DFT results

rock salt ScN (#225) by optB88-vdW (remark: doubtful: so small a gap may close between the k-points) -> calculated band-gap energy 0.04 eV [observed: band gap = 0.9 eV]
trigonal Ge₅Si₃ (#156), As replacing Ge (As_{Ge}) (site 2 of 5), 1/20 substitution by LDA -> calculated E_LUMO − E_HOMO 0.000 eV
Nb2VN3 (P-6m2), Ta substituting for Nb (site 1 of 2), 8.33% Ta by PBEsol -> DOS within ~0.4 eV of E_F 0.201 states/eV per atom
sellaite (MgF₂), (101) surface, 10.3 Å slab by LAK -> VBM depth below vacuum 8.88 eV
tetragonal WPt₃(100) surface (#139), 3.9 Å slab by PBE -> ⟨d_NN⟩ 2.605 angstrom, film thickness measured between the outermost atomic centers 3.045 angstrom, minimum nearest-neighbour distance 2.576 angstrom
tetragonal HfZr₃O₈ (#121), neutral Zr interstitial (Zrᵢ), 24-atom supercell, elemental reference states by PBE (remark: doubtful: it includes the strain energy of another functional's geometry) -> formation energy 3.84 eV
trigonal Be₂YNbSiGe (#156) by PBE -> cell length a 3.766 angstrom, c 7.481 angstrom
hexagonal GaVC₂(11-20) surface (#186), 5.0 Å slab by HSE06 -> VBM depth below vacuum 4.87 eV
trigonal SnSi₅ (#164), In replacing Si (In_{Si}) (site 4 of 5), 1/30 substitution by PW91 -> DOS within ~0.4 eV of E_F 0.131 states/eV per atom
tetragonal Mn₂NiZn (#123) by PBE -> DOS within ~0.2 eV of E_F 0.716 states/eV per atom, mean Fermi velocity ⟨v_F⟩ 3.311 10⁵ m/s, spin polarization around the Fermi energy -45.07 %, maximum site-projected spin moment 3.389 μ_B
orthorhombic HfWO₄ (#65), Si replacing W (Si_{W}), 1/4 substitution by PBEsol -> substitutional energy -2.78 eV
YNi2Si2 (I4/mmm), (100) surface, 4.0 Å film by LDA -> DOS within ~0.2 eV of E_F 0.776 states/eV per atom
wurtzite BP, neutral antisite B on the P sublattice (B_{P}), 36-atom host supercell by rVV10 -> calculated widest DOS gap near the Fermi level E_F 0.919 eV, calculated E_LUMO − E_HOMO 0.000 eV [observed: undoped BP (adamantine, F-43m): band gap = 2.0 eV (300 K)]
orthorhombic Y₄SeSTe₄ (#44), neutral interstitial O atom (Oᵢ), 30-atom host supercell by LDA -> calculated widest DOS gap near the Fermi level E_F 0.595 eV, calculated E_LUMO − E_HOMO 0.595 eV
tetragonal SrAu₂O₄ (#88) by PBEsol -> heat of formation -1.18 eV atom⁻¹
tetragonal CuAsN₂(110) surface (#122), 6.4 Å slab by SCAN -> work function φ 5.24 eV
orthorhombic SiSn(100) surface (#40), d_slab = 8.4 Å, hydrogen termination by PBEsol (remark: doubtful: the reference from which the result counts may be unsound) -> surface formation energy with respect to the bulk and H₂ molecules 0.156 J m⁻²
monoclinic Pd₂Pt₂GeSi₃ (#6), neutral vacant Pt site (Vac_{Pt}) (next to 2 Ge, 4 Pd and 4 Si), 32-atom supercell, elemental reference states by PBE -> formation energy 2.07 eV
hexagonal NaBaP(10-10) surface (#189), 20.4 Å slab by PBEsol -> surface formation energy 0.63 J m⁻²
tetragonal Ni₃Fe(100) surface (#139), 7.1 Å slab by PBEsol -> work function φ 4.49 eV
rhombohedral B₂O₃ (#167) by MACE-MPA-0 (machine-learned potential) (remark: doubtful: it includes the strain energy of another functional's geometry) -> heat of formation -2.51 eV atom⁻¹ [observed: B2O3 (B2O3-I (hexagonal), P3121): formation enthalpy = -1273.6 kJ/mol]
Ca3MgF8 (Pm-3m) by PBE -> maximum zone-centre phonon frequency ω_max of the modelled cell 402.7 cm-1
Sn3S5Se (Cm), sheet, 2 layers by PET-OMat-S+D3(BJ) (machine-learned potential) -> cleavage energy 0.33 J m⁻²
orthorhombic CaHfSi₂ (#38) by MACE-MPA-0 (machine-learned potential) -> bulk modulus B 95 GPa